Calculated properties

DFT (PBEsol) run on Hf2Ge [I4/mcm], uniaxially strained by +4.5% along [100] (remark: doubtful) finished: electronic DOS in a window of about ±0.2 eV centered on the Fermi energy = 0.372 states/eV per atom
TM run on Ti3Pt [Pm-3n], +1.5% shear strain between [001] and [110] finished: electronic DOS in a window of about ±0.2 eV centered on the Fermi energy = 1.226 states/eV per atom, strain energy = 0.532 meV/atom, τ_shear = 0.815 GPa
LAK run on Ti2ZnAl [I4/mmm] finished: electronic DOS in a window of about ±0.2 eV centered on the Fermi energy = 0.909 states/eV per atom, mean Fermi velocity ⟨v_F⟩ = 3.192 10⁵ m/s
r2SCAN meta-GGA run on CaLa2Cu [P4/mmm] finished: electronic DOS in a window of about ±0.2 eV centered on the Fermi energy = 1.014 states/eV per atom, direction-averaged Drude plasma frequency = 3.180 eV, unscreened plasma energy in the basal plane = 3.398 eV, intraband plasma energy for polarisation parallel to the c axis = 2.690 eV, (ρλ)_avg over directions = 20.00 10⁻¹⁶ Ω m², ρ_0λ within the basal plane = 17.73 10⁻¹⁶ Ω m²
HSE06 hybrid DFT run on Mg4CuGa [I422], (100) plane strained biaxially by +3%, remaining dimensions unchanged finished: electronic DOS in a window of about ±0.2 eV centered on the Fermi energy = 0.319 states/eV per atom, strain energy = 10.74 meV/atom, mean in-plane stress σ_∥ (positive = tensile) = 2.762 GPa
vdW-DF3-opt2 run on Hf2AlSi2 [Immm], (010) plane strained biaxially by +1.6%, remaining dimensions unchanged finished: electronic DOS in a window of about ±0.2 eV centered on the Fermi energy = 0.426 states/eV per atom
HSE06+D3(BJ) run on 1T-titanium diselenide [P-3m1], uniaxially strained by +3.6% along [11-20] finished: electronic DOS in a window of about ±0.2 eV centered on the Fermi energy = 0.081 states/eV per atom
rSCAN run on B3AlNSb3 [R3m] finished: electronic DOS in a window of about ±0.2 eV centered on the Fermi energy = 0.241 states/eV per atom
DFT-LDA run on NbAs [P-6m2] finished: electronic DOS in a window of about ±0.2 eV centered on the Fermi energy = 0.207 states/eV per atom, mean Fermi velocity ⟨v_F⟩ = 3.367 10⁵ m/s, direction-averaged Drude plasma frequency = 2.056 eV, unscreened plasma energy in the basal plane = 1.708 eV, intraband plasma energy for polarisation parallel to the c axis = 2.616 eV, (ρλ)_avg over directions = 49.27 10⁻¹⁶ Ω m²
DFT (PBEsol) run on Sc3Sb2 [R-3m] finished: electronic DOS in a window of about ±0.2 eV centered on the Fermi energy = 0.975 states/eV per atom, VRH shear modulus G = 31.04 GPa, Hill Young's modulus E_H = 79.30 GPa, C11 = 93.22 GPa, C12 = 41.01 GPa, C13 = 37.90 GPa
r2SCAN meta-GGA run on Sc4Au3In [R-3m], under biaxial strain of +2% in the (10-10) plane finished: electronic DOS in a window of about ±0.2 eV centered on the Fermi energy = 0.693 states/eV per atom, strain energy = 7.645 meV/atom, mean in-plane stress σ_∥ (positive = tensile) = 2.875 GPa
DFT (PBEsol) run on PtAu2 [P-3m1] finished: electronic DOS in a window of about ±0.2 eV centered on the Fermi energy = 0.405 states/eV per atom, mean Fermi velocity ⟨v_F⟩ = 8.328 10⁵ m/s
PBEsol+SOC run on GdSc4 [I4/mmm] (remark: not the ground state) finished: electronic DOS in a window of about ±0.2 eV centered on the Fermi energy = 1.805 states/eV per atom, highest spin magnetic moment among all atomic sites = 6.869 μ_B, maximum absolute m_orb over all atomic sites = 0.051 μ_B
DFT (PBEsol) run on Mg2Ni3In [R-3m] finished: electronic DOS in a window of about ±0.2 eV centered on the Fermi energy = 0.650 states/eV per atom, VRH shear modulus G = 51.69 GPa, Hill Young's modulus E_H = 134.5 GPa, C11 = 178.5 GPa, C12 = 70.61 GPa, C13 = 79.53 GPa
HISS+SOC run on MgTa3C [Pm-3m] finished: electronic DOS in a window of about ±0.2 eV centered on the Fermi energy = 0.362 states/eV per atom
HISS+SOC run on LaAuAs [P3m1] finished: electronic DOS in a window of about ±0.2 eV centered on the Fermi energy = 0.469 states/eV per atom, mean Fermi velocity ⟨v_F⟩ = 4.965 10⁵ m/s
optB88-vdW run on ReVS3Te [P3m1] finished: electronic DOS in a window of about ±0.2 eV centered on the Fermi energy = 0.683 states/eV per atom, spin polarization near the Fermi level = -32.81 %, highest spin magnetic moment among all atomic sites = 0.653 μ_B
r2SCAN meta-GGA run on ScGe [Cmcm] finished: electronic DOS in a window of about ±0.2 eV centered on the Fermi energy = 0.470 states/eV per atom, mean Fermi velocity ⟨v_F⟩ = 4.764 10⁵ m/s
HISS run on NbWSSe3 [P3m1], at 4 GPa finished: electronic DOS in a window of about ±0.2 eV centered on the Fermi energy = 0.347 states/eV per atom
vdW-DF3-opt1 run on MgIn2 [Cmmm] finished: electronic DOS in a window of about ±0.2 eV centered on the Fermi energy = 0.422 states/eV per atom
MS-B86bl run on HfFeNiSi2 [I-4m2], -2.4% uniaxial strain along [001], other dimensions held finished: electronic DOS in a window of about ±0.2 eV centered on the Fermi energy = 0.475 states/eV per atom, strain energy = 9.058 meV/atom, uniaxial stress σ (positive in tension) = -8.977 GPa
DFT (PBEsol) run on Zr2MgIn [Cmmm] finished: electronic DOS in a window of about ±0.2 eV centered on the Fermi energy = 0.781 states/eV per atom, mean Fermi velocity ⟨v_F⟩ = 3.454 10⁵ m/s, VRH shear modulus G = 42.40 GPa, Hill Young's modulus E_H = 109.7 GPa, direction-averaged Drude plasma frequency = 4.154 eV, (ρλ)_avg over directions = 13.24 10⁻¹⁶ Ω m²
HSE06 hybrid DFT run on TaRh2 [Cmcm], -3.6% biaxial strain in the (010) plane finished: electronic DOS in a window of about ±0.2 eV centered on the Fermi energy = 0.482 states/eV per atom, strain energy = 53.28 meV/atom, mean in-plane stress σ_∥ (positive = tensile) = -15.93 GPa
MS2 run on LaPdGaSi [R3m] finished: electronic DOS in a window of about ±0.2 eV centered on the Fermi energy = 0.430 states/eV per atom, mean Fermi velocity ⟨v_F⟩ = 5.417 10⁵ m/s